Simulation summary

DFT-PBEsol gives ScRu3C (Pm-3m, no. 221) a net spin moment of 0.00 μ_B/atom.
DFT (r2SCAN) gives Hf2Ni3Ge4 (Cmce) a net spin moment of 0.00 μ_B/atom.